Computed values

Within r2SCAN, P3 S1 Y4 [#139] is found to have a worst-axis ρ$_{0λ}$ of 29.3 ×10⁻¹⁶ Ω m². Within r2SCAN, Ge2 Pt4 Y3 [#12] is found to have a worst-axis ρ$_{0λ}$ of 29.9 ×10⁻¹⁶ Ω m². Al1 Au1 [#62] was studied in r2SCAN, where its worst-axis ρ$_{0λ}$ equals 18.6 ×10⁻¹⁶ Ω m². Within r2SCAN, Cu12Ga3Ge [P4/mmm] is found to have a worst-axis ρ$_{0λ}$ of 9.30 ×10⁻¹⁶ Ω m². Al2 In1 Sc2 [#127] was studied in r2SCAN, where its worst-axis ρ$_{0λ}$ equals 35.5 ×10⁻¹⁶ Ω m². Within r2SCAN+rVV10, Ag1 Bi6 Pt1 [#148] is found to have a worst-axis ρ$_{0λ}$ of 18.8 ×10⁻¹⁶ Ω m². Within r2SCAN, Ca2 Pt1 Si3 [#69] is found to have a worst-axis ρ$_{0λ}$ of 49.9 ×10⁻¹⁶ Ω m². SrPt5Ga2 [Immm] was studied in r2SCAN, where its worst-axis ρ$_{0λ}$ equals 25.3 ×10⁻¹⁶ Ω m². Bi2 Th1 [#129] was studied in r2SCAN+rVV10, where its worst-axis ρ$_{0λ}$ equals 44.1 ×10⁻¹⁶ Ω m². Within r2SCAN, Ni6 S2 Si1 [#107] is found to have a worst-axis ρ$_{0λ}$ of 140 ×10⁻¹⁶ Ω m². Within r2SCAN+rVV10, Mn3 S4 Se2 [#156] is found to have a worst-axis ρ$_{0λ}$ of 109 ×10⁻¹⁶ Ω m² and a current spin polarization of 98 %. YNb2Ga4 [I4/mmm] was studied in r2SCAN, where its worst-axis ρ$_{0λ}$ equals 21.5 ×10⁻¹⁶ Ω m². Within r2SCAN, Y3CuSi2 [Pnma] is found to have a worst-axis ρ$_{0λ}$ of 69.8 ×10⁻¹⁶ Ω m². Cr1 Ge2 Ti2 [#127] was studied in r2SCAN, where its worst-axis ρ$_{0λ}$ equals 19.8 ×10⁻¹⁶ Ω m² and its current spin polarization equals 16 %. Eu3 La1 Si4 [#25] was studied in r2SCAN, where its worst-axis ρ$_{0λ}$ equals 86.6 ×10⁻¹⁶ Ω m² and its current spin polarization equals 31 %. B4 Fe2 Ir1 Rh2 Y2 [#69] was studied in r2SCAN, where its worst-axis ρ$_{0λ}$ equals 25.8 ×10⁻¹⁶ Ω m². Al7 Fe5 Y1 [#44] was studied in r2SCAN, where its worst-axis ρ$_{0λ}$ equals 34.6 ×10⁻¹⁶ Ω m² and its current spin polarization equals 22 %. Within r2SCAN, Cu2 Ni1 Sc3 Zn3 [#189] is found to have a worst-axis ρ$_{0λ}$ of 15.2 ×10⁻¹⁶ Ω m². Within r2SCAN+rVV10, Mn1 Pu2 Se6 Tl3 [#12] is found to have a worst-axis ρ$_{0λ}$ of 485 ×10⁻¹⁶ Ω m² and a current spin polarization of 100 %. Pd15 Y4 Zr1 [#123] was studied in r2SCAN, where its worst-axis ρ$_{0λ}$ equals 22.8 ×10⁻¹⁶ Ω m². Within r2SCAN, Pd12Sn3Bi [P4/mmm] is found to have a worst-axis ρ$_{0λ}$ of 45.7 ×10⁻¹⁶ Ω m². Ba2RhIn [Cm] was studied in r2SCAN+rVV10, where its worst-axis ρ$_{0λ}$ equals 31.6 ×10⁻¹⁶ Ω m² and its current spin polarization equals -1 %. Within r2SCAN, Ca1 Ga1 Ge1 Y1 [#38] is found to have a worst-axis ρ$_{0λ}$ of 35.6 ×10⁻¹⁶ Ω m² and a current spin polarization of 11 %. Within r2SCAN, La2 Ni4 P3 Pd1 [#115] is found to have a worst-axis ρ$_{0λ}$ of 40.6 ×10⁻¹⁶ Ω m². P2 Rh1 Ti6 [#189] was studied in r2SCAN, where its worst-axis ρ$_{0λ}$ equals 22.3 ×10⁻¹⁶ Ω m². Ga1 Sb2 Zr5 [#140] was studied in r2SCAN, where its worst-axis ρ$_{0λ}$ equals 40.0 ×10⁻¹⁶ Ω m². Ca1 Pt1 Zn1 [#63] was studied in r2SCAN, where its worst-axis ρ$_{0λ}$ equals 28.3 ×10⁻¹⁶ Ω m². As2 N1 S1 Sr6 [#14] was studied in r2SCAN+rVV10, where its worst-axis ρ$_{0λ}$ equals 191 ×10⁻¹⁶ Ω m² and its current spin polarization equals 29 %. Fe2 Mn1 [#63] was studied in r2SCAN, where its worst-axis ρ$_{0λ}$ equals 13.1 ×10⁻¹⁶ Ω m² and its current spin polarization equals 71 %. Within r2SCAN, Ba1 Ni1 Pd1 Sn2 [#119] is found to have a worst-axis ρ$_{0λ}$ of 21.2 ×10⁻¹⁶ Ω m². Al8 Pt3 Sc3 [#12] was studied in r2SCAN, where its worst-axis ρ$_{0λ}$ equals 32.2 ×10⁻¹⁶ Ω m². Cu1 Mo1 Pd4 [#47] was studied in r2SCAN, where its worst-axis ρ$_{0λ}$ equals 16.3 ×10⁻¹⁶ Ω m².